Simulation summary

Formula & Space group & Method & Result \\
\hline
NaMnI4 & C2/m & r²SCAN+U+rVV10 & principal EFG component V$_{zz}$ at the Na site 0.33 ×10²¹ V/m²; EFG asymmetry parameter η at the Na site 0.86; Na NQCC (absolute value) 0.825 MHz; highest Na NQR frequency 0.460 MHz; principal EFG component V$_{zz}$ at the Mn site -1.38 ×10²¹ V/m²; EFG asymmetry parameter η at the Mn site 0.39 \\
TiIrZn2 & Pmmn & r2SCAN & n(Ti 3d) per atom summed over filled states 3.1; barycentre of the filled part of the Ti 3d band referenced to the Fermi energy -2.25 eV; n(Ir 5d) per atom summed over filled states 8.3; barycentre of the filled part of the Ir 5d band referenced to the Fermi energy -3.10 eV; n(Zn 3d) per atom summed over filled states 9.9; barycentre of the filled part of the Zn 3d band referenced to the Fermi energy -7.59 eV \\
double perovskite MgCa$_{2}$TeO$_{6}$ & - & r²SCAN shifted to the HSE06 gap & direct absorption onset at α = 1 μm⁻¹ 5.57 eV; calculated absorption onset energy minus bandgap 0.39 eV; direct absorption onset at α = 10 μm⁻¹ 5.87 eV; optical absorption coefficient for vertical transitions at a wavelength of 589 nm 0.00 per μm; photovoltaic efficiency limit of a 0.5 μm film from direct optical transitions 0.0 % \\
MgIn2(BO3)2 & P-1 & HSE06 & calculated smallest direct band-gap energy E$_{g}$,dir 4.13 eV; calculated band gap in the presence of spin-orbit coupling 3.46 eV \\
orthorhombic PdCaSb$_{2}$ & Cmcm & r²SCAN+rVV10 & CIELAB lightness L* 74; color coordinate a* 1; b* 6; chroma in the CIE L*a*b* colour space 6 \\
rhombohedral strontium silicofluoride & R$\bar{3}$m & r2SCAN & compression modulus 71 GPa \\
rhombohedral Cu$_{3}$PO$_{4}$F$_{3}$ & R3 & r²SCAN+U & n(F 2p) per atom summed over filled states 5.7; band center ε_2p − E$_{VBM}$ of occupied F states -3.15 eV \\
RbAgSeO4 & P63 & r2SCAN & average volume per atom 18.8 Å^3/atom \\